DFT results

Within r²SCAN on r²SCAN+rVV10 geometries, a freestanding (010)-oriented ZrO2 thin film 6 cation layers thick, cut from the ferroelectric orthorhombic Pca2_1 phase (P ∥ c, 4 H2O(ads) per face, 27 Å² cell) (remark: not checked against measurements; some molecules are loosely bound and turn easily; sensitive to the arrangement of H) is found to have an unsigned vacuum potential jump ΔV_vac between opposite faces of 1.47 eV.

Within LDA on r²SCAN+rVV10 geometries, an m-HfO2 (011) slab in vacuum (P21/c, 8 cation layers) (4 H2O adsorbed on each surface per 37 Å² cell) (remark: not checked against measurements; some molecules are loosely bound and turn easily; sensitive to the arrangement of H) is found to have an unsigned vacuum potential jump ΔV_vac between opposite faces of 0.01 eV.

a Pbcn Hf0.5Zr0.5O2 (001) slab in vacuum (6 cation layers) (1 H2O adsorbed on each side of the slab per 28 Å² cell, Hf and Zr on alternating planes, indexed to a 5.0 × 5.7 × 5.2 Å bulk cell) was studied in LDA on r²SCAN+rVV10 geometries (remark: not checked against measurements; sensitive to the arrangement of H), where its unsigned vacuum potential jump ΔV_vac between opposite faces equals 0.00 eV.